First-principles data

DFT-LDA gives Cd3ZnSTe3 (P3m1, #156) an average electron effective mass of 0.06 m_0.

rVV10 predicts that HfSeH2 (R-3m, #166) has an average electron effective mass of 0.47 m_0.

r2SCAN meta-GGA gives CsRbIn2Cl6 (Cm) an average electron effective mass of 1.36 m_0.

r2SCAN meta-GGA predicts that RbKHgTe (F-43m) has an average electron effective mass of 0.39 m_0.

optB86b-vdW gives BiNbO4 (Cmc21) an average electron effective mass of 0.91 m_0.

DFT (PBEsol) gives MgIn2GeO6 (R-3, #148) an average electron effective mass of 0.23 m_0.

WC gives Pb3ZnSe4 (I-42m, #121) (remark: doubtful) an average electron effective mass of 0.55 m_0.

TASK gives Rb3InI4 (Cmmm, #65) an average electron effective mass of 0.77 m_0.

DFT (PBEsol) predicts that LiCu2AsS4 (I-42m, #121) (remark: doubtful) has an average electron effective mass of 0.18 m_0.

DFT (PBEsol) gives CaMg7O8 (P3m1, #156) an average electron effective mass of 0.34 m_0.

HSE06 hybrid DFT predicts that NaICl2 (P6_3/mmc, #194) has an average electron effective mass of 0.57 m_0.

WC predicts that Mg4P2O (I4/mmm, #139) has an average electron effective mass of 0.31 m_0.

DFT (PBEsol) gives cubic perovskite CsHgF3 (ε_biax = -3.6% in the (111) plane, all other strains zero) an average electron effective mass of 0.32 m_0.

mTASK predicts that In2GaAlSb4 (P-4m2, #115) has an average electron effective mass of 0.05 m_0.

DFT (PBEsol) predicts that MgCdIn4O8 (F-43m, #216) has an average electron effective mass of 0.20 m_0.

DFT (PBEsol) predicts that Zn8S3SeTe4 (P3m1, #156) (remark: doubtful: the gap is so narrow that the bands may be inverted) has an average electron effective mass of 0.11 m_0.

r2SCAN meta-GGA gives Co2P2SeS (P2_1, #4) (remark: doubtful) an average electron effective mass of 3.41 m_0.

r2SCAN meta-GGA gives Ba2AgO2F (R-3m, #166) (remark: doubtful) an average electron effective mass of 1.00 m_0.

HSE06 hybrid DFT predicts that SrCaAsI (R3m, #160) has an average electron effective mass of 0.42 m_0.

r²SCAN+D3(BJ) gives Rb3Al2GaBi3H3 (R3, #146) an average electron effective mass of 0.05 m_0.

DFT-LDA predicts that Ga5NP4 (Imm2, #44) (remark: doubtful: the gap is so narrow that the bands may be inverted) has an average electron effective mass of 0.08 m_0.

MGGAC predicts that B4NP2As (R3m, #160) has an average electron effective mass of 0.32 m_0.

DFT (PBEsol) predicts that CsYIn2Br6 (R3) has an average electron effective mass of 2.51 m_0.

HSE06 hybrid DFT gives Rb4SSe (P4/mmm, #123) an average electron effective mass of 0.34 m_0.